Calculated properties

A Cr substitutional on Si in beta-Si3N4 (charge -2, spin 2, about Cs symmetry, nucleus: Cr with 4 N at 1.94 to 2.00 Å, part of the defect and with the most spin) was studied in HSE06 (remark: transition-metal guests' couplings missed their lab check; the orbital term is left out, and may be large), where its weakest principal component of the chromium-53 hyperfine interaction equals 12.7 MHz, its ⁵³Cr principal hyperfine coupling constant (intermediate in magnitude) equals 22.7 MHz, its strongest principal component of the chromium-53 hyperfine interaction equals 33.2 MHz and its core contribution to the hyperfine constant A_iso(⁵³Cr) equals 47.6 MHz.
A Cr substitutional on Hf in monoclinic HfO2 (P21/c) (charge +1, spin 1/2, about C1 symmetry, nucleus: Cr with 6 O at 1.64 to 2.22 Å, part of the defect and with the most spin) was studied in HSE06 (remark: transition-metal guests' couplings missed their lab check; the orbital term is left out, and may be large), where its weakest principal component of the chromium-53 hyperfine interaction equals -2.72 MHz, its ⁵³Cr principal hyperfine coupling constant (intermediate in magnitude) equals 3.22 MHz, its strongest principal component of the chromium-53 hyperfine interaction equals 81.8 MHz and its core contribution to the hyperfine constant A_iso(⁵³Cr) equals 68.4 MHz.
B on Si's site next to interstitial Cr in diamond cubic Si (Fd-3m) (charge +1, spin 2, about Cs symmetry, nucleus: Cr with 1 B at 2.23 Å and 9 Si at 2.47 to 2.82 Å, part of the defect and with the most spin) was studied in HSE06 (remark: transition-metal guests' couplings missed their lab check; the orbital term is left out, and may be large), where its weakest principal component of the chromium-53 hyperfine interaction equals 13.6 MHz, its ⁵³Cr principal hyperfine coupling constant (intermediate in magnitude) equals 13.9 MHz, its strongest principal component of the chromium-53 hyperfine interaction equals 25.6 MHz and its core contribution to the hyperfine constant A_iso(⁵³Cr) equals 46.5 MHz.
Within HSE06, a Cr substitutional on Ga in beta-Ga2O3 (charge +2, spin 1/2, on the Ga site with 4 O at a mean 1.84 Å, about Cs symmetry, nucleus: Cr with 4 O at 1.67 to 1.71 Å, part of the defect and with the most spin) (remark: transition-metal guests' couplings missed their lab check; the orbital term is left out, and may be large) is found to have a weakest principal component of the chromium-53 hyperfine interaction of 21.0 MHz, a ⁵³Cr principal hyperfine coupling constant (intermediate in magnitude) of -30.3 MHz, a strongest principal component of the chromium-53 hyperfine interaction of 57.3 MHz and a core contribution to the hyperfine constant A_iso(⁵³Cr) of 52.7 MHz.